r2SCAN+rVV10 predicts that triclinic Cl1 Pd3 Se5 (P1̄) has a mass per unit volume of 6.29 g cm⁻³, a ΔE vs. competing phases of 27 meV/atom and a cohesive energy of 3.50 eV/atom.

r2SCAN+rVV10 predicts that orthorhombic Au1 Pb4 Rb3 (Pmmn) has a mass per unit volume of 6.68 g cm⁻³, a ΔE vs. competing phases of -18 meV/atom and a cohesive energy of 2.67 eV/atom.

r2SCAN predicts that SrPd2AuSb (P4/nmm) has a mass per unit volume of 9.18 g cm⁻³, a cohesive energy of 3.87 eV/atom and a DOS at E_F of 0.48 per eV per atom.

PBE predicts that orthorhombic K2 Pt1 Sb2 (Cmcm) has a mass per unit volume of 5.09 g cm⁻³, a ΔE vs. competing phases of -46 meV/atom and a cohesive energy of 3.00 eV/atom.

r2SCAN predicts that tetragonal Bi5 Na14 (I4̄) has a mass per unit volume of 4.08 g cm⁻³, a ΔE vs. competing phases of 22 meV/atom, a cohesive energy of 1.88 eV/atom and a DOS at E_F of 0.50 per eV per atom.

r2SCAN+rVV10 gives rhombohedral Cr1 O3 Rh1 (R3c) a mass per unit volume of 6.71 g cm⁻³ and a cohesive energy of 5.33 eV/atom.

r2SCAN gives RbReO4 (I41/a) a mass per unit volume of 4.95 g cm⁻³ and a cohesive energy of 5.33 eV/atom. In the lab, it shows a density of 4.99 g/cm³ (H0_4).

r2SCAN gives Mo2IrB2 (Pnnm) a mass per unit volume of 12.04 g cm⁻³, a ΔE vs. competing phases of 43 meV/atom, a cohesive energy of 6.58 eV/atom and a DOS at E_F of 0.47 per eV per atom.

r2SCAN+U+rVV10 gives CrCl2 (Immm) a mass per unit volume of 2.80 g cm⁻³ and a ΔE vs. competing phases of 61 meV/atom. Measurements on CrCl2 (Pnnm) find a density of 2.88 g/cm³ (298 K).

r2SCAN+U predicts that orthorhombic Cl3 Na1 V1 (Pnma) has a mass per unit volume of 2.82 g cm⁻³ and a ΔE vs. competing phases of 29 meV/atom.

r2SCAN predicts that orthorhombic Bi1 F6 Lu1 (Pmn2₁) has a mass per unit volume of 7.99 g cm⁻³, a ΔE vs. competing phases of 2 meV/atom and a cohesive energy of 4.99 eV/atom.

r2SCAN+U predicts that trigonal nickel trifluoride (P321) has a mass per unit volume of 4.20 g cm⁻³ and a ΔE vs. competing phases of 79 meV/atom.

r2SCAN+U predicts that rhombohedral Gd6 O12 W1 (R3̄) has a mass per unit volume of 8.18 g cm⁻³.

r2SCAN gives orthorhombic lanthanum manganite (Imma) a mass per unit volume of 6.71 g cm⁻³, a cohesive energy of 6.15 eV/atom and a DOS at E_F of 0.10 per eV per atom. In the lab, LaMnO3 (perovskite, Pnma) shows a cohesive energy of 6.084 eV per atom. In the lab, LaMnO3 (pseudocubic distorted perovskite, Pnma) shows a density of 6.89 g/cm³ (calculated from crystal structure).

r2SCAN+rVV10 gives triclinic Al1 H4 K1 O14 P4 (P1̄) a mass per unit volume of 2.66 g cm⁻³, a ΔE vs. competing phases of -14 meV/atom and a cohesive energy of 5.07 eV/atom.

r2SCAN predicts that monoclinic C16 Cl6 Pd1 Rb4 (Cm) has a mass per unit volume of 2.72 g cm⁻³, a ΔE vs. competing phases of 28 meV/atom and a cohesive energy of 5.79 eV/atom.

r2SCAN+U predicts that tetragonal Co1 Cs1 F4 (P4/mmm) has a mass per unit volume of 4.49 g cm⁻³ and a ΔE vs. competing phases of 8 meV/atom.

r2SCAN predicts that hexagonal N1 Na1 Zn1 (P6̄m2) has a mass per unit volume of 4.13 g cm⁻³, a cohesive energy of 2.54 eV/atom and a DOS at E_F of 0.011 per eV per atom.

r2SCAN gives trigonal thulium(III) oxide (P3̄m1) a mass per unit volume of 10.05 g cm⁻³ and a ΔE vs. competing phases of 68 meV/atom. As measured, Tm2O3 (Ia-3) has a density of 8.9 g/cm³.

r2SCAN+rVV10 gives YOI (P4/nmm) a mass per unit volume of 5.44 g cm⁻³, a ΔE vs. competing phases of -121 meV/atom and a cohesive energy of 5.93 eV/atom.

r2SCAN predicts that tetragonal calcium carbide (I4/mmm) has a mass per unit volume of 2.23 g cm⁻³ and a cohesive energy of 5.91 eV/atom. Experiment gives it a density of 2.22 g/cm³ (specific gravity).

r2SCAN gives BaCrVF7 (C2) a mass per unit volume of 4.69 g cm⁻³ and a cohesive energy of 5.09 eV/atom.

optB86b-vdW predicts that tetragonal I1 Rb2 Sb1 Sr1 (P4/nmm) has a mass per unit volume of 3.58 g cm⁻³ and a ΔE vs. competing phases of 58 meV/atom.

r2SCAN+U gives tetragonal Mn2 O4 V1 (I4₁/amd) a mass per unit volume of 4.72 g cm⁻³ and a ΔE vs. competing phases of 56 meV/atom.

r2SCAN predicts that trigonal potassium fluorosilicate (P3̄m1) has a mass per unit volume of 3.06 g cm⁻³, a ΔE vs. competing phases of -71 meV/atom and a cohesive energy of 4.71 eV/atom. When K2SiF6 (cubic, Fm-3m) is measured, the density is 2.66 g/cm³.

r2SCAN predicts that TmScTeS2 (C2/m) has a mass per unit volume of 5.00 g cm⁻³ and a ΔE vs. competing phases of 14 meV/atom.

r2SCAN gives rhombohedral B2 K1 O6 Ta1 (R3̄c) a mass per unit volume of 4.46 g cm⁻³, a ΔE vs. competing phases of 11 meV/atom and a cohesive energy of 6.59 eV/atom.

r2SCAN gives tetragonal Gd2 Mg1 Pd2 (P4/mbm) a mass per unit volume of 8.07 g cm⁻³, a ΔE vs. competing phases of 3 meV/atom, a cohesive energy of 4.31 eV/atom and a DOS at E_F of 0.67 per eV per atom.

r2SCAN+D4 gives tetragonal Hf3 Nb1 Te2 (P4mm) a mass per unit volume of 10.15 g cm⁻³, a ΔE vs. competing phases of 46 meV/atom and a DOS at E_F of 1.03 per eV per atom.

r2SCAN+rVV10 predicts that rhombohedral barium magnesium carbonate (R3̄c) has a mass per unit volume of 3.90 g cm⁻³, a ΔE vs. competing phases of 1 meV/atom and a cohesive energy of 6.03 eV/atom. Measurements on BaMg(CO3)2 (norsethite, R32) find a density of 3.74 g/cm³ (single crystal, natural).

PBE predicts that orthorhombic Ir1 Os1 Re1 (Pnma) has a mass per unit volume of 21.73 g cm⁻³, a ΔE vs. competing phases of -44 meV/atom, a cohesive energy of 8.04 eV/atom and a DOS at E_F of 0.59 per eV per atom.

r2SCAN gives triclinic Li1 Mo2 O4 (P1̄) a mass per unit volume of 5.82 g cm⁻³, a ΔE vs. competing phases of 29 meV/atom and a cohesive energy of 5.54 eV/atom.